Calculations on Cs2Al2As2S [C2/m, monoclinic] (using the Cs2Al2P2S cell parameters) with HSE06 yield a theoretical smallest direct gap of 2.483 eV.